Relaxed structures from a DFT study of these cases:
- the reaction Hf* + F* + iPrOH(g) → Hf(OiPr)* + HF(g) at a top Hf atom (originally bonded to 6 F; already out on the surface, 6.3 Å from its lattice site) on fluorinated monoclinic HfO2(-111), with 18.3 F per nm²
- the reaction Hf(OiPr)* + 3 F* → Hf vacancy + HfF3(OiPr)(g) at a top Hf atom (originally bonded to 6 F; already out on the surface, 6.3 Å from its lattice site) on fluorinated monoclinic HfO2(-111), with 18.3 F per nm²
- the reaction Hf* + 4 F* → Hf vacancy + HfF4(g) at a top Hf atom (originally bonded to 6 F; already out on the surface, 6.3 Å from its lattice site) on fluorinated monoclinic HfO2(-111), with 18.3 F per nm²
- the reaction Hf* + 4 F* + iPrOH(g) → Hf vacancy + HfF3(OiPr)(g) + HF(g) at a top Hf atom (originally bonded to 6 F; already out on the surface, 6.3 Å from its lattice site) on fluorinated monoclinic HfO2(-111), with 18.3 F per nm²
- a top Hf atom (originally bonded to 6 F; already out on the surface, 6.3 Å from its lattice site) carrying 1 OiPr (the surface has 1 F fewer) on fluorinated monoclinic HfO2(-111), with 18.3 F per nm²

They can include metastable forms and reference structures, such as a clean host or a free molecule. Learned potentials proposed many of the starting structures, and made any amorphous part.

A slab (C3F47H7Hf36O49), relaxed in r2SCAN+rVV10 with the first 48 atoms held:
142
Lattice="11.8704 0 0 -4.9449 11.0328 0 0 0 30" pbc="T T F"
F 9.338 1.95 6.002
F 3.736 5.632 6
F -1.868 9.308 6
F 6.496 1.331 6.55
F 0.893 5.012 6.549
F 7.156 8.689 6.55
F 2.478 2.904 6.79
F 8.741 6.584 6.793
F 3.136 10.257 6.793
F -0.059 2.375 6.91
F 6.208 6.051 6.912
F 0.603 9.726 6.913
F 7.902 3.656 7.112
F 2.297 7.333 7.113
F -3.308 11.009 7.113
F 10.588 0.273 7.436
F 4.982 3.952 7.436
F -0.624 7.63 7.437
O 4.238 0.622 7.831
Hf 9.644 2.478 7.787
O -1.368 4.301 7.831
Hf 4.039 6.155 7.787
O 4.898 7.978 7.832
Hf -1.566 9.832 7.787
Hf 6.326 0.195 8.047
Hf 0.721 3.875 8.045
Hf 6.986 7.552 8.046
Hf 3.796 2.488 8.232
Hf -1.809 6.166 8.234
Hf 4.457 9.844 8.233
F 8.348 0.873 8.5
F 2.743 4.551 8.499
F -2.862 8.229 8.502
Hf 0.484 0.349 8.714
Hf 6.749 4.027 8.713
Hf 1.143 7.705 8.713
F 1.806 2.053 8.871
O 5.873 2.157 8.941
F 8.072 5.729 8.873
O 0.267 5.835 8.941
F 2.467 9.407 8.875
O 6.533 9.512 8.942
O -0.677 2.062 9.205
O 5.588 5.74 9.205
O -0.017 9.419 9.206
O 8.494 3.226 9.455
O 2.889 6.904 9.455
O -2.716 10.583 9.456
O 3.787 2.895 10.178
O -1.813 6.576 10.174
O 4.481 10.277 10.176
O 6.598 0.196 10.466
O 0.966 3.81 10.467
O 7.286 7.562 10.509
O 0.226 0.261 10.81
O 6.486 3.932 10.807
O 0.854 7.637 10.807
Hf 5.499 1.967 11.048
Hf -0.098 5.641 11.083
Hf 6.159 9.318 11.1
Hf -0.298 2.291 11.247
O 4.89 7.766 11.236
O 4.2 0.432 11.278
O -1.388 4.07 11.335
Hf 5.966 5.983 11.299
Hf 0.368 9.669 11.316
Hf 8.53 3.493 11.529
O 4.039 5.348 11.514
Hf 2.913 7.132 11.51
Hf -2.668 10.837 11.512
O 9.628 1.687 11.575
O -1.584 9.043 11.568
Hf 8.357 0.1 11.724
Hf -2.856 7.458 11.749
Hf 2.723 3.832 11.758
O 7.998 5.535 12.041
O 2.415 9.222 11.986
O 1.74 1.836 12.105
O 1.656 5.589 12.116
O 7.208 1.887 12.3
O -3.968 9.287 12.367
O 4.517 2.917 12.619
O -1.181 6.499 12.631
O 5.136 10.218 12.649
F -0.276 2.444 13.352
O 5.88 6.116 13.393
O 0.45 10.027 13.371
O 3.429 7.483 13.532
O 8.681 3.628 13.634
O -2.276 10.975 13.651
O 2.426 3.652 13.887
O -3.237 7.301 13.884
O 3.105 11.021 13.903
F 0.795 7.494 14.001
Hf 2.16 9.059 14.076
Hf 1.452 1.66 14.196
Hf 7.667 5.364 14.154
F 0.096 4.979 14.268
O 0.21 0.053 14.447
Hf 7.707 2.042 14.47
Hf 4.522 3.253 14.522
F 6.136 8.637 14.463
F 5.596 1.318 14.579
Hf -1.115 6.765 14.593
Hf -3.509 9.314 14.557
Hf 5.171 10.61 14.631
O 6.447 3.705 14.695
F 9.744 1.538 14.932
Hf 4.727 6.886 15.003
O -1.482 8.711 14.997
Hf -0.664 10.587 15.123
F 3.325 1.779 15.337
O 3.974 5.027 15.285
F 9.395 5.483 15.431
F 3.83 9.14 15.359
Hf 1.782 5.028 15.498
F 0.919 2.893 15.705
F 6.649 6.148 15.734
F 1.106 9.541 15.741
F 2.588 6.925 15.801
F -2.651 10.641 15.987
F 0.148 6.289 16.194
F 7.58 1.766 16.345
F 7.745 8.618 16.332
F 5.679 10.31 16.579
F 5.079 7.641 16.832
F 4.671 0.23 16.86
F 2.061 4.504 17.268
H 2.104 1.212 17.837
Hf 6.415 8.912 18.107
H 0.555 1.782 18.497
C 1.542 1.394 18.754
F 7.156 7.284 18.753
O -4.321 10.211 18.848
H -1.647 10.302 18.904
F 4.855 9.14 19.16
H 2.069 2.155 19.331
C 1.428 0.109 19.555
C -2.168 10.512 19.841
H 3.397 0.158 20.429
H -2.289 9.581 20.396
H 0.91 0.316 20.499

A slab (C3F47H7Hf36O49), relaxed in r2SCAN+rVV10 with the first 48 atoms held:
142
Lattice="11.8704 0 0 -4.9449 11.0328 0 0 0 30" pbc="T T F"
F 9.338 1.95 6.002
F 3.736 5.632 6
F -1.868 9.308 6
F 6.496 1.331 6.55
F 0.893 5.012 6.549
F 7.156 8.689 6.55
F 2.478 2.904 6.79
F 8.741 6.584 6.793
F 3.136 10.257 6.793
F -0.059 2.375 6.91
F 6.208 6.051 6.912
F 0.603 9.726 6.913
F 7.902 3.656 7.112
F 2.297 7.333 7.113
F -3.308 11.009 7.113
F 10.588 0.273 7.436
F 4.982 3.952 7.436
F -0.624 7.63 7.437
O 4.238 0.622 7.831
Hf 9.644 2.478 7.787
O -1.368 4.301 7.831
Hf 4.039 6.155 7.787
O 4.898 7.978 7.832
Hf -1.566 9.832 7.787
Hf 6.326 0.195 8.047
Hf 0.721 3.875 8.045
Hf 6.986 7.552 8.046
Hf 3.796 2.488 8.232
Hf -1.809 6.166 8.234
Hf 4.457 9.844 8.233
F 8.348 0.873 8.5
F 2.743 4.551 8.499
F -2.862 8.229 8.502
Hf 0.484 0.349 8.714
Hf 6.749 4.027 8.713
Hf 1.143 7.705 8.713
F 1.806 2.053 8.871
O 5.873 2.157 8.941
F 8.072 5.729 8.873
O 0.267 5.835 8.941
F 2.467 9.407 8.875
O 6.533 9.512 8.942
O -0.677 2.062 9.205
O 5.588 5.74 9.205
O -0.017 9.419 9.206
O 8.494 3.226 9.455
O 2.889 6.904 9.455
O -2.716 10.583 9.456
O 3.787 2.895 10.178
O -1.814 6.576 10.175
O 4.481 10.277 10.175
O 6.597 0.196 10.465
O 0.966 3.81 10.468
O 7.287 7.561 10.508
O 0.226 0.261 10.81
O 6.486 3.933 10.806
O 0.853 7.637 10.807
Hf 5.498 1.967 11.048
Hf -0.1 5.642 11.084
Hf 6.161 9.317 11.099
Hf -0.297 2.291 11.249
O 4.89 7.765 11.236
O 4.2 0.432 11.281
O -1.388 4.07 11.336
Hf 5.965 5.983 11.297
Hf 0.366 9.669 11.317
Hf 8.53 3.493 11.529
O 4.038 5.349 11.512
Hf 2.912 7.131 11.507
Hf -2.669 10.837 11.516
O 9.629 1.687 11.578
O -1.583 9.042 11.569
Hf 8.356 0.1 11.72
Hf 2.722 3.832 11.76
Hf -2.857 7.459 11.752
O 7.998 5.536 12.043
O 2.413 9.221 11.984
O 1.742 1.835 12.106
O 1.656 5.589 12.117
O 7.208 1.888 12.298
O -3.969 9.285 12.369
O 4.522 2.921 12.619
O -1.182 6.5 12.633
O 5.133 10.215 12.642
F -0.268 2.454 13.353
O 5.879 6.11 13.392
O 0.447 10.024 13.375
O 3.429 7.483 13.529
O 8.678 3.629 13.633
O -2.276 10.973 13.652
O 2.429 3.652 13.886
O -3.238 7.303 13.889
O 3.102 11.02 13.897
F 0.795 7.493 14
Hf 2.159 9.06 14.074
Hf 1.457 1.66 14.2
Hf 7.669 5.364 14.155
F 0.094 4.98 14.273
O 0.209 0.057 14.434
Hf 7.704 2.04 14.468
Hf 4.525 3.254 14.523
F 6.138 8.639 14.46
F 5.598 1.319 14.574
Hf -1.115 6.768 14.595
Hf -3.515 9.316 14.57
Hf 5.17 10.617 14.619
O 6.45 3.703 14.71
F 9.745 1.545 14.913
Hf 4.727 6.885 14.99
O -1.488 8.712 15.009
Hf -0.667 10.587 15.131
F 3.332 1.779 15.336
O 3.975 5.029 15.283
F 9.396 5.482 15.433
F 3.833 9.143 15.353
Hf 1.782 5.031 15.498
F 0.935 2.9 15.711
F 6.651 6.151 15.734
F 1.109 9.534 15.744
F 2.593 6.932 15.803
F -2.658 10.653 15.987
F 0.151 6.298 16.195
F 7.592 1.723 16.341
F 7.724 8.627 16.352
F 5.68 10.332 16.557
F 5.083 7.646 16.821
F 4.689 0.228 16.86
F 2.062 4.533 17.274
H 3.117 9.793 17.929
Hf 6.359 8.917 18.107
F -4.285 10.234 18.714
F 7.041 7.325 18.89
H 2.819 7.543 18.933
O 4.768 9.324 19.037
C 3.379 9.628 18.986
H 8.649 0.695 19.35
H 1.518 8.64 19.431
C 2.589 8.443 19.507
H 7.003 0.139 19.691
C 3.114 10.905 19.757
H 2.837 8.257 20.553
H 3.379 10.772 20.807
